DFT results

When tetragonal Co₂YP₂ (P4/nmm) is calculated with PBEsol+SOC, the total magnetic moment per atom is 0.11 μB per atom. We ran BEEF-vdW on Fe2PtAl3 (P4/mmm) and found that its total magnetic moment per atom is 0.05 μB per atom. We ran HSE06+D3(BJ) on a free-standing 2D crystal of trigonal ULi₂Br₆ (P3̄1c) (1 layer) (remark: not the ground state) and found that its total magnetic moment per atom is 0.22 μB per atom. We ran r²SCAN on tetragonal Pt₂VTa₅ (P4̄m2) and found that its total magnetic moment per atom is 0.12 μB per atom. When the (10-10) surface of Co7Ni2 (P-31m) (11.0 Å film) is calculated with r²SCAN, the total magnetic moment per atom is 1.61 μB per atom. We ran GGA-PBEsol on the (111) facet of cubic Co₆Ta₂B (Fm3̄m) (8.5 Å film) and found that its total magnetic moment per atom is 0.19 μB per atom. We ran r²SCAN on HoCuPb (P63mc) and found that its total magnetic moment per atom is 1.30 μB per atom. When K2UBr6 (Fm-3m) is calculated with PBEsol+U, the total magnetic moment per atom is 0.22 μB per atom.